First-principles data

MoTi3Si2Ge2 (space group Pmm2, No. 25) / r2SCAN / enthalpy of formation -0.37 eV/atom
Sr2CaGa3Sn3H3 (space group R3, No. 146), in the Sr2CaGa3Ge3H3 lattice / PET-OMat-S+D3(BJ) (machine-learned potential) / frequency of the lowest Γ-point optical mode (negative values denote imaginary frequencies) 74.64 cm-1
Na6Se2O8FCl (space group Fm-3m, No. 225) / SevenNet-l3i5 (machine-learned potential) / bulk modulus B_0 37 GPa
RuIr2VO8 (space group Cmm2) / PET-OMat-S (machine-learned potential) / V/N 10.8 A^3/atom
CrHfCN (space group P4/mmm, No. 123) / MACE-MPA-0 (machine-learned potential) / frequency of the lowest Γ-point optical mode (negative values denote imaginary frequencies) 161.0 cm-1
ZrSiN2O (space group Cc, No. 9) / PBE (remark: doubtful: it includes the strain energy of another functional's geometry) / enthalpy of formation -1.78 eV/atom
TiCo6Ge6 (space group P6/mmm, No. 191) / PBEsol / V/N 12.5 A^3/atom
Fe2Co3Ga (space group P4/mmm) / PBE / density of states within about 0.2 eV of the Fermi energy 0.501 states/eV per atom / spin polarisation near the Fermi level -30.29 % / largest local spin magnetic moment μ_spin 2.769 μ_B